Simulation summary

Within r2SCAN+rVV10, the reaction Ge-Ge + H2 → Ge-H + H-Ge of one molecule with one Ge-Ge bond in GeSe in non-crystalline form (typical 2.55 Å Ge–Ge bond, attacked Ge bonded to 2 Se and 2 Ge, leaving Ge to 3 Se and 1 Ge at angles 105°, 115°, 132° to the bond, in the product) (remark: a learned potential made the glass) is found to have a Bader charge of the attacked Ge of 0.81 e, a Bader charge of the leaving Ge of 1.08 e, a Bader charge of the molecule's attacking H of -0.27 e and a Bader charge of the transferred H of -0.27 e.